{"compound": "a free-standing (011) film of 12 cation layers cut from monoclinic (P21/c) ZrO2", "system": "bare", "method": "r²SCAN+rVV10", "remark": "not checked against measurements", "tensile (+) or compressive (−) surface stress along the cell's 5.13 Å axis [N/m]": -1.31, "tension-positive surface stress at right angles to the cell's 5.13 Å side [N/m]": 2.11, "absolute shear surface stress along the 5.13 Å lattice vector [N/m]": 0.25}